compound & space group & case & method & remark & result \\
\hline
Fe₃Sn & No. 225 & - & DFT (PBE) & - & elastic constant C11 155.3 GPa; elastic constant C12 138.6 GPa; elastic constant C44 94.21 GPa; ν_VRH 0.375 \\
Pb₃Zn₃S₅Se & No. 156 & constrained to the Hg₃Zn₃S₅Se lattice & DFT (PBEsol) & - & hole conductivity effective mass (directional harmonic mean) 0.836 m0 \\
Cd4S2SeTe & P3m1 & P3m1 order with 30% unlike pairs & Stillinger-Weber (force field) & - & energy relative to the P3m1 ordering with 40% unlike pairs -0.140 meV per atom \\
Co₄NiSi₁₀ & No. 166 & (101̄0)-plane biaxial strain: +1.6% & GFN1-xTB (tight binding) & - & mean atomic volume 14.1 Å³/atom \\
ZrPtSi & No. 62 & - & PET-OMAD-S (machine-learned potential) & - & ΔH_f -1.24 eV/atom \\
clinopyroxene magnesium metagermanate & - & - & revPBE & - & hole conductivity effective mass (directional harmonic mean) 2.181 m0 \\
TiMoRu2Si2 & Pmc21 & - & DFT (PBEsol) & - & mean atomic volume 13.9 Å³/atom \\
AuInTe₂ & No. 156 & - & PET-OMat-S (machine-learned potential) & without LO-TO splitting & highest-frequency Γ mode without LO–TO splitting 159 cm-1 \\